Simulation summary

Q: What does r2SCAN+rVV10 give for Tl6IBr3F2 (C2/m)?
A: The energy above hull is 69 meV/atom, the cohesive energy is 2.97 eV/atom, the density is 7.75 g/cm³ and the formation energy with spin-orbit coupling is -1.077 eV/atom.

Task: estimate the r²SCAN result for Ba16Re6O37 (C2/m).
Answer: energy above hull 0.0 meV/atom, cohesive energy 5.74 eV/atom, density 6.81 g/cm³ and formation energy with spin-orbit coupling -2.629 eV/atom